Computed values

An In atom (bonded to 5 O at 2.06 to 2.25 Å; 4.7 Å into the amorphous In3GaZn2O8 from the interface) in a stack of amorphous HfO2 on amorphous In3GaZn2O8 was studied in HSE06 hybrid DFT (remark: one small model of the interface), where its ground-state IAO charge of In equals 1.25 e. An In atom (bonded to 4 O at 2.03 to 2.17 Å; 2.6 Å into the amorphous InGaZnO4 from the interface) in a stack of amorphous HfO2 on amorphous InGaZnO4 was studied in HSE06 hybrid DFT (remark: one small model of the interface), where its ground-state IAO charge of In equals 1.15 e. Within HSE06 hybrid DFT, an In atom (bonded to 6 O at 2.12 to 2.41 Å; 6.0 Å into the amorphous InGaZn4O7 from the interface) in a stack of amorphous HfO2 film on amorphous InGaZn4O7 (remark: one small model of the interface) is found to have a ground-state IAO charge of In of 1.08 e. Within HSE06 hybrid DFT, an In atom (bonded to 4 As at 2.65 to 2.68 Å; 2.6 Å into the In0.5Ga0.5As from the interface) in a stack of Al2O3 on (110) In0.5Ga0.5As (remark: one small model of the interface; the alloy is an ordered stand-in) is found to have a ground-state IAO charge of In of 0.26 e.